Simulation summary

K2AuCl4 (space group P4/mmm) by MACE-MPA-0 (machine-learned potential) => formation energy -1.38 eV/atom
IBr3Cl4 (space group Pm) by HSE06+D3(BJ) => formation energy -0.26 eV/atom
CaTi2Ir2 (space group I4/mmm) by SevenNet-l3i5 (machine-learned potential) => formation energy -0.66 eV/atom
Tl2SBr6 (space group Fm-3m) by PET-OMAD-S (machine-learned potential) => formation energy -0.51 eV/atom
BeHgSn2As4 (space group I-42m) by PET-MAD-S 1.6 (machine-learned potential) => formation energy -0.15 eV/atom
Al5N2As3 (space group I-4m2) by r2SCAN+D3(BJ)-ATM => formation energy -0.73 eV/atom
NaAgPtBr6 (space group P312) by PBEsol => formation energy -0.68 eV/atom
Nb4AsP3 (space group Pmm2) by PBEsol => formation energy -1.01 eV/atom
Ga5N2P2As (space group R3m) by r2SCAN+SOC => formation energy -0.26 eV/atom
InGa4Sb3As2 (space group R3m) by PET-OMAD-S (machine-learned potential) => formation energy -0.13 eV/atom
SrAl2TiO6 (space group R-3) by PBEsol => formation energy -3.09 eV/atom
gallium telluride (GaTe) (space group R3m) by r2SCAN+D3(BJ) => formation energy -0.42 eV/atom [experimental value: GaTe (C2/m): formation enthalpy -78.8 kJ/mol (298 K, calorimetry)]
Y2CuZnAs2O2 (space group P-4m2) by LDA => formation energy -1.97 eV/atom
Cd2OSe (space group I-42d) by LDA (remark: doubtful: it includes the strain energy of another functional's geometry) => formation energy -0.83 eV/atom
W2Nb2CN (space group P3m1) by PBEsol => formation energy -0.40 eV/atom
SrBiAs (space group Cmcm) by PET-OMat-S (machine-learned potential) => formation energy -0.67 eV/atom